Calculated properties

A surface O atom (bonded to 2 Al, and to W of the adsorbate; accepting an H bond from O; level with the adsorbate-free surface's top heavy atom) beside the adsorbed product of the step O-WCl4* + H2O → O-WCl3(OH)* + HCl (earlier: WCl5 binds at O-H and loses Cl as HCl) on hydroxylated α-Al2O3(0001) slab carrying 15.3 bridging OH groups per square nanometer of surface (at a coverage of 0.73/nm²) was studied in HSE06 ΔSCF on r²SCAN+rVV10 geometries (remark: its lab check passed, but had no case like this; the product may have lower forms), where its O 1s binding energy (referenced to the vacuum level of the adsorbate-free surface, calibrated to one measured line) equals 534.48 eV and its O 1s relative binding energy (substrate line set to zero) equals 0.33 eV. A surface O atom (bonded to H and Si, and to Al of the adsorbate; 0.1 Å below the adsorbate-free surface's top heavy atom) beside the adsorbed product of the step O-AlEt2* → O-AlHEt* + CH2=CH2 (earlier: AlEt3 monomer binds at O-H and loses Et as C2H6) on SiO2(101) (α-cristobalite, single SiOH: 4.9 nm⁻²) (at a coverage of 0.61/nm²) was studied in r²SCAN ΔSCF on r²SCAN+rVV10 geometries (remark: its lab check passed, but had no case like this; the product may have lower forms), where its O 1s binding energy (referenced to the vacuum level of the adsorbate-free surface, calibrated to one measured line) equals 539.98 eV, its O 1s relative binding energy (substrate line set to zero) equals 2.01 eV, its initial-state contribution to the substrate-referenced oxygen 1s binding-energy shift equals 1.68 eV and its final-state relaxation term in BE(O 1s) − BE(substrate O 1s) equals 0.33 eV. A surface O atom (bonded to 2 Hf, and to Ta of the adsorbate; 0.6 Å below the adsorbate-free surface's top heavy atom) beside the adsorbed product of the step O-H* + Ta(NMe2)5 → O-Ta(NMe2)4* + HNMe2 on surface-hydroxylated m-HfO2(-111) (2.3 OH_t and 2.3 OH_br per nm²) (at a coverage of 0.76/nm²) was studied in HSE06 ΔSCF on r²SCAN+rVV10 geometries (remark: its lab check passed, but had no case like this; the product may have lower forms), where its O 1s binding energy (referenced to the vacuum level of the adsorbate-free surface, calibrated to one measured line) equals 535.09 eV and its O 1s relative binding energy (substrate line set to zero) equals -0.11 eV.